Computed values

Zr$_{3}$CN$_{2}$ [Immm, no. 71]; LDA; formation energy: -1.98 eV per atom
W$_{2}$Mo$_{2}$S$_{2}$Te$_{5}$Se [Pm, no. 6]; PBE+D3(BJ); formation energy: -0.39 eV per atom
InGa$_{3}$Al$_{2}$As$_{2}$Sb$_{4}$ [C2, no. 5]; GGA-PBEsol; formation energy: 0.02 eV per atom
Cu2ZnSnSTeSe2 [P1]; LDA (remark: doubtful: it includes the strain energy of another functional's geometry); formation energy: -0.35 eV per atom
FeB-type TiSi [Pnma]; GGA-PBEsol (remark: doubtful: it includes the strain energy of another functional's geometry); formation energy: -0.85 eV per atom; vs observed: formation enthalpy = -164.6 kJ/mol, or -0.853 eV/atom (298 K)
K2AgAs [Cmcm]; r²SCAN (remark: doubtful: it includes the strain energy of another functional's geometry); formation energy: -0.50 eV per atom
PbTiCl$_{6}$ [R3, no. 146], 2D form, 1 layer; LDA; formation energy: -1.56 eV per atom
WMoSe2Te2 [Pm]; LDA (remark: doubtful: it includes the strain energy of another functional's geometry); formation energy: -0.36 eV per atom
Bi$_{2}$Sb$_{2}$S$_{3}$Te$_{3}$ [Cm, no. 8]; PET-OMat-S+D3(BJ) (machine-learned potential); formation energy: -0.26 eV per atom
InGa$_{2}$Al$_{3}$P$_{6}$ [Cm, no. 8]; GGA-PBEsol; formation energy: -0.44 eV per atom
ZrSeTe [P3m1]; MACE-MPA-0 (machine-learned potential) (remark: doubtful: it includes the strain energy of another functional's geometry); formation energy: -1.09 eV per atom
Al$_{4}$AsP$_{3}$ [P$\bar{4}$3m, no. 215]; GGA-PBEsol; formation energy: -0.54 eV per atom